CaCu4Zn4 in I4/m, No. 87 by DFT (PBEsol) → energy of formation -0.08 eV/atom
YScPd2Ga2 (11-20) surface in P-3m1, No. 164, film 8.8 angstroms in thickness by r2SCAN meta-GGA → work function 4.12 eV
L12 VRh3 by AM05 → density of states within about 0.4 eV of the Fermi level 0.760 states/eV per atom
Sc6Au5Ga (010) surface in Cmmm, No. 65, film 21.4 angstroms in thickness by MACE-MPA-0 (machine-learned potential) → surface energy 0.97 J/m2